Computed values

We ran HSE06+rVV10 on r²SCAN+rVV10 geometries on one Au atom on unsupported 1H-MoS2 monolayer at 2% biaxial tensile strain with a closest pair of S vacancies split between the two faces (where it lands, in a periodic sheet of 79 atoms) and found that its highest filled level relative to the vacuum (on the atom's side) is -5.74 eV and its lowest empty level relative to the vacuum (on the atom's side) is -4.61 eV. When the O-decorated hcp Ru (10 -6 -4 1)/(8 -6 -2 -9) 70° asymmetric GB (lowest arrangement found, 3.97 solute atoms per nm²) is calculated with DFT-r2SCAN (remark: not checked against measurements; the solute changed the boundary's structure; a lower structure may exist), the segregation energy from its most stable site in bulk Ru (negative if bound) (mean per solute atom) is -2.78 eV. When the antipolar Pbca phase of ZrO2 with Ca substituted on 3.12% of the cation sites and 1.56% of the O sites vacant for charge compensation (clamped to the polar phase's (001) plane at +1% biaxial strain, in its own lowest orientation, one quasi-random Zr31CaO63 cell) is calculated with DFT-PBEsol (remark: not checked against measurements), the calculated band gap (counting any defect levels) is 3.67 eV. We ran r²SCAN with semicore states on an O atom (bonded to 2 Ga and 1 Zn at 1.82 to 1.95 Å) in amorphous In-Ga-Zn oxide (In:Ga:Zn = 5:1:6) (defect-free, quenched sample 4) (remark: such values missed their lab check; a learned potential made the glass) and found that its quadrupole coupling C_Q of ¹⁷O is 5.21 MHz. We ran r²SCAN+rVV10 on a short-circuited Pt(001)/PbTiO3(001)/Pt(001) capacitor with a tetragonal P4mm film (16 cation planes thick, ending in TiO2 below and PbO above, fcc Pt strained to fit the film, abrupt single-domain model, polarized away from the top interface, at the interface that the polarization points toward) (remark: not checked against measurements) and found that its areal density of contacts from the film's O to the electrode's Pt is 13.3 per nm², its shortest length of contacts from the film's O to the electrode's Pt is 2.31 Å, its mean length of contacts from the film's O to the electrode's Pt is 2.36 Å, its areal density of contacts from the film's Ti to the electrode's Pt is 26.6 per nm², its shortest length of contacts from the film's Ti to the electrode's Pt is 2.79 Å and its mean length of contacts from the film's Ti to the electrode's Pt is 2.80 Å. We ran optB88-vdW//r²SCAN+rVV10 on the reaction O-H* + RuO4 → O-RuO3(OH)* on hydroxylated monoclinic ZrO2(-111) facet bearing 4.5 bridging OH groups per square nanometer (1.33 nm² cell) (remark: r2SCAN+rVV10 missed its lab check on barriers) and found that its transition-state energy (relative to the separated reactants) is -0.24 eV. When a single Cu adatom on the W(110) surface alloy with 25 at.% Mg in the outermost layer is calculated with r²SCAN+rVV10 (remark: the added element's arrangement is assumed), the distance to the nearest W atom (at the easiest hop's saddle) is 2.35 Å, the height above the clean surface's outermost atom (at the easiest hop's saddle) is 1.45 Å, the Bader charge (at the easiest hop's saddle) is -0.38 e and the magnitude of its Hirshfeld spin moment (at the easiest hop's saddle) is 0.00 μB. We ran DFT-r2SCAN on an O atom (bonded to 4 Zn; 3.78 Å from the defect) at interstitial H (charge -1; as H on metal; nearest metals Ga at 1.6 Å, Zn at 1.9 Å, Ga at 2.5 Å, Zn at 3.2 Å and Zn at 3.5 Å) in amorphous In-Ga-Zn oxide (In:Ga:Zn = 1:3:6) (remark: not checked against measurements; a learned potential made the glass; usually not the lowest form at this charge; without the cell's charged background, about 0.2 eV higher per unit of positive charge; with the core hole its sign may differ) and found that its initial-state O 1s binding-energy shift (relative to its element's mean in the defect-free film) is 0.16 eV and its initial-state O 1s binding-energy shift (relative to the same atom without the defect) is 0.00 eV. We ran DD-PBE0 on a-InGaZnO (In:Ga:Zn = 4:1:1) with one O atom replaced by N (mean over sites, Fermi level at the conduction band minimum, against ½N2 and ½O2) (remark: a learned potential made the glass; not checked against measurements, and a related check on crystals missed) and found that its formation energy (charge +1) is 5.66 eV and its formation energy (charge -1) is 4.06 eV. When H2O adsorbed on Ir(211) is calculated with rev-vdW-DF2, the zero-point energy change on adsorption is 0.08 eV, the net Bader charge on the adsorbate is 0.10 e, the work function change on adsorption (one adsorbate per 1.09 nm²) is -0.32 eV and the highest harmonic wavenumber of the adsorbate is 3585 cm-1. We ran HISS on the Ir_Al defect in corundum (Al2O3) (net spin 3 μB at charge +3 and 2 μB at charge +2) and found that its mass-weighted displacement ΔQ between the charge states (+3/+2) is 1.07 amu^½ Å and its largest displacement of an atom between the charge states (+3/+2) is 0.10 Å. We ran transition-state theory on rev-vdW-DF2//r²SCAN+rVV10 on the reaction Ru(chd)(CO)3 → Ru(chd)(CO)2* + CO* (with further changes of bonds; Ru(chd)(CO)3 = tricarbonyl(1,3-cyclohexadiene)ruthenium) on bare C54-phase TiSi2(001) (1.57 nm² cell, gas at 10 Pa) (remark: this method missed its lab check on sticking probabilities; includes a rearrangement of the surface; other bonds change too; the adsorbed molecule has a nearly broken bond; the slab has a lower form; with estimated vibrations) and found that its log10 of the net rate per site in s⁻¹, ignoring competing reactions (150 °C) is 4.0, its log10 of the net rate per site in s⁻¹, ignoring competing reactions (250 °C) is 4.1, its log10 of the net rate per site in s⁻¹, ignoring competing reactions (350 °C) is 4.0 and its log10 of the net rate per site in s⁻¹, ignoring competing reactions (450 °C) is 3.9. We ran PBEsol on HSE06 geometries on the Si_C defect in 4H-SiC (4H polytype, charge +1, spin 1/2, on the quasi-cubic site of C, about C1 symmetry, nucleus: Si with 3 C at 1.85 to 1.87 Å and 1 Si at 2.22 Å, 2.22 Å from the atom with the most spin) and found that its net spin on the atom (in its Voronoi cell) is 0.081 electrons. We ran ωB97M-V/SMD//B3LYP-D4 with 12 explicit outer waters on the binding of Cl⁻ to [PtCl5(H2O)]⁻ in water to give [PtCl6]²⁻ and H2O (remark: this method missed its lab check; the method's mean absolute error on like measurements is 1.8 log units) and found that its log10 of the binding constant at 25 °C is 0.4 and its standard Gibbs energy of reaction at 25 °C is -2.1 kJ/mol. When the gas-phase dissociative ionization e⁻ + Ga(vinyl)2 → Ga(vinyl)⁺ + C2H3 + 2 e⁻ is calculated with r²SCAN-D4//ωB97X-D3(BJ) (remark: not checked against measurements), the thermochemical threshold energy at 0 K is 9.51 eV. We ran DFT-r2SCAN on wurtzite AlN doped with La (8.33% of all cation sites), with the dopants restricted to alternating c-planes (stress-free, Al44La4N48 cell, single domain) (remark: not checked against measurements) and found that its elastic constant C11 is 338 GPa, its elastic constant C12 is 131 GPa, its elastic constant C13 is 101 GPa, its elastic constant C33 is 360 GPa and its elastic constant C44 is 95 GPa. We ran ωB97M-V/SMD//B3LYP-D4 on the second activated complex in the rupture of the Si–N bond of Si(OH)3–NHSiH3 (a cluster mimicking silicon nitride) by H2F3⁻ in aqueous medium (3 further explicit waters, etchant at 1 mol/L, associative path; at this point: Si-N breaks) and found that its Si-N Wiberg bond order (bond to the leaving group) is 0.21, its intrinsic atomic orbital charge on the central Si is 1.93 e and its intrinsic atomic orbital charge on the leaving N is -0.98 e. When the gas-phase dissociation ZnEt(SH)⁻ → ZnEt + SH⁻ is calculated with ωB97M-V//ωB97X-D3(BJ) (remark: not checked against measurements), the dissociation energy at 0 K is 1.47 eV. When the gas-phase fragmentation reaction [FeF2(CO)4]⁺ → [CO]⁺ + FeF2(CO)3 is calculated with ωB97M-V//ωB97X-D3(BJ) (remark: not checked against measurements; a ground state's spin is unsure), the dissociation energy at 0 K is 5.70 eV. We ran ωB97M-V without VV10//ωB97X-D3(BJ) on gaseous RuH2(PF3)3 (name: dihydridotris(trifluorophosphine)ruthenium) and found that its dipole moment is 1.03 D. We ran DFT-r2SCAN on an O atom (bonded to 2 In and 1 Ga; 2.87 Å from the defect) at an O vacancy (charge 0; the missing O was bonded to 2 In and 1 Zn; nearest metals In at 1.8 Å, Zn at 2.1 Å, In at 2.5 Å, Ga at 3.1 Å and Ga at 3.6 Å) in amorphous InGaZnO4 of low density (5.24 g/cm³) (remark: not checked against measurements; a learned potential made the glass; with the core hole its sign may differ) and found that its initial-state O 1s binding-energy shift (relative to its element's mean in the defect-free film) is 0.11 eV and its initial-state O 1s binding-energy shift (relative to the same atom without the defect) is -0.11 eV. We ran rev-vdW-DF2//r²SCAN+rVV10 on the reaction Ba* + 2 F* + SiI4(g) → Ba vacancy + BaFI(g) + SiFI3(g) at a top Ba atom (originally bonded to 7 F) on (111)-oriented BaF2 surface (1.48 nm² cell) (remark: r2SCAN+rVV10 missed its lab check on which materials etch) and found that its overall reaction energy per atom removed is 4.70 eV. When a pair of neutral Ga and Hf atoms in vacuum (lowest electronic state found, the interaction energy over the bare nuclei's repulsion) is calculated with scalar-relativistic r²SCAN (remark: not checked against measurements; lacks spin-orbit coupling, which matters here), the screening function (1 Å apart) is 0.00517, the screening function (1.1 Å apart) is 0.00360, the screening function (1.2 Å apart) is 0.00251, the screening function (1.3 Å apart) is 0.00175, the screening function (1.4 Å apart) is 0.00122 and the screening function (1.5 Å apart) is 0.000840. We ran rev-vdW-DF2 on r²SCAN+rVV10 geometries on one Cl2 molecule in SiO2 with an amorphous structure (at one cell's bottleneck, in a ring of 7 Si and 7 O atoms, centred 2.2 Å from the nearest atom of the undisturbed glass, closest contact Cl to O 2.79 Å) (remark: not checked against measurements; a learned potential made the glass) and found that its barrier to permeation (highest point of the easiest path through the glass, relative to the free gas) is 1.61 eV and its barrier to diffusion (highest point of the easiest path through the glass, relative to the lowest site) is 1.85 eV. We ran LC-ωPBE on a Si dangling bond (backed by three Si) near the interface of Al2O3 on Si(001) (0.5 Å into the Si from interface 2, the lower (001) face of Si against Al2O3, total charge 0, reaction: Si• + H2O → Si-OH + H) (remark: one path at one site in one model; the released atom ends up bonded, not free; an end point may not be fully relaxed; the path dips below its start; not checked against measurements) and found that its energy of the initial state relative to the neutral dangling bond alone and H2O in the gas is 0.08 eV. When a stack of MoS2, MoS2 and WS2 (bottom to top) in AbA CaC BcB stacking (sites lettered from the bottom, anions in capitals, strained to a common lattice) is calculated with rev-vdW-DF2 (remark: not checked against measurements), the lattice constant is 3.166 Å, the interlayer binding energy (per interface) is 22.63 meV/Å², the electrostatic potential step (vacuum above minus below) is 161.5 mV and the out-of-plane 2D polarization (positive upward) is 1.430 pC/m. We ran r²SCAN molecular dynamics on the recoil ejection of Cl from the surface of initially clean Cu(110) surface with Cl at a coverage of 1.4 × 10¹⁴ cm⁻² (kick along the outward normal to the Cl atom, which has 2 Cl-Cu bonds to the surface and is outermost, 0.72 nm² cell at 0 K, one trajectory after a recoil of 4.014 eV) (remark: the fragment may still share charge with the slab where its flight was stopped) and found that its kinetic energy of the Cl along the normal (at 13.04 fs) is 3.22 eV, its kinetic energy of the Cl along the normal (at 24.44 fs) is 2.37 eV, its kinetic energy of the Cl along the normal (at 40.91 fs) is 1.53 eV, its kinetic energy of the Cl along the normal (at 57.68 fs) is 1.07 eV and its kinetic energy of the Cl along the normal (at 81.7 fs) is 0.78 eV. We ran ωB97M-V with measured sublimation enthalpies and rev-vdW-DF2's formation energy of the solid on the reaction TiCl4(g) + 7/2 [AlH(CH3)2]2(g) → TiAl2(s) + 4 Al(CH3)2Cl(g) + AlH2(CH3)(g) + 5 CH4(g) (remark: this method missed its lab check) and found that its reaction enthalpy at 298 K is -2.32 eV. When HfCp(NMe2)3 adsorbed on β-Si3N4(0001) with 6.0 F and 6.0 NH per nm² (coverage 0.67 per nm², intact) is calculated with RPBE-D3//r²SCAN+rVV10 (remark: not checked against measurements), the adsorption energy (negative if bound) is -0.64 eV. We ran transition-state theory with Eckart tunneling on r²SCAN-D4//ωB97X-D3(BJ) on the gas-phase reaction Si(OCH3)3(CH2CH2CH3) + SiH(OSiH3)3 → Si(OCH3)2(CH2CH2CH3)(Si(OSiH3)3) + CH3OH (second reactant: a molecular model of a hydride; surface modeled: silica) (remark: not checked against measurements) and found that its log10 of the rate constant in cm³ molecule⁻¹ s⁻¹ (100 °C, high-pressure limit) is -50.3, its log10 of the rate constant in cm³ molecule⁻¹ s⁻¹ (200 °C, high-pressure limit) is -43.2, its log10 of the rate constant in cm³ molecule⁻¹ s⁻¹ (300 °C, high-pressure limit) is -38.5 and its log10 of the rate constant in cm³ molecule⁻¹ s⁻¹ (400 °C, high-pressure limit) is -35.2. We ran RPBE//rev-vdW-DF2 on the loss of SiH2 from adsorbed cyclo[C(CH2CH3)(SiH2)CHCHCHCH] to give EtCp(ads) and SiH2(ads) on CsCl-type RuSi(110) with a terminating layer of Ru and Si (remark: not checked against measurements) and found that its reaction energy (each species adsorbed separately) is 0.38 eV. We ran ωB97M-V/SMD//B3LYP-D4 with no outer waters on the aqueous conversion of [In(HPO4)(H2O)5]⁺ (octahedral, singlet, ligand bound by 1 phosphoryl O, protonated at phosphoryl O) to [In(HPO4)(H2O)6]⁺ (pentagonal bipyramidal, singlet, ligand bound by 1 phosphoryl O, protonated at phosphoryl O) (balanced by liquid water; ligand, in any protonation state: phosphate) (remark: not checked against measurements) and found that its standard Gibbs energy change at 25 °C is 21.8 kJ/mol.